compound & method & remark & log10 of the forward rate constant in s⁻¹ (200 °C) & log10 of the forward rate constant in s⁻¹ (300 °C) & log10 of the forward rate constant in s⁻¹ (400 °C) \\
\hline
the reaction Ni(C2H4)Cl* → NiCl* + C2H4* on Al-terminated Ni2Al3(10-11) & harmonic transition-state theory on rev-vdW-DF2 & this method missed its lab check on barriers; a bond is so stretched that an adsorbate may be little more than its pieces; the barrier may be too low, as DFT didn't follow the whole path & 5.4 & 6.7 & 7.6 \\